Within r2SCAN, a Zn atom (bonded to 4 O; 2.71 Å from the defect) at an O vacancy (charge 0; the missing O was bonded to 1 Ga and 2 Zn; nearest metals Zn at 1.6 Å, Ga at 1.7 Å, Zn at 1.8 Å, Zn at 2.7 Å and Zn at 3.3 Å) in amorphous InGaZnO₄ (a-InGaZnO₄) (remark: not checked against measurements; a learned potential made the glass; with the core hole its sign may differ) is found to have a Zn 1s BE shift (initial state only) vs. mean Zn BE of the defect-free film of 0.12 eV and an initial-state Zn 1s core-level binding energy shift relative to the same atom in the defect-free structure of 0.19 eV.